Calculated properties

| compound | case | theory | remark | 0/-1 trap level above the silicon valence band edge [eV] |
|---|---|---|---|---|
| a Si vacancy with added 3 H near the interface of SiO2 on Si(001) (model 2) | 2.7 Å into the Si from interface 1 | TASK | one site in one model; one charge is only metastable; includes a wider rearrangement of the stack; the same calculation in HSE06 missed its lab check | 1.05 |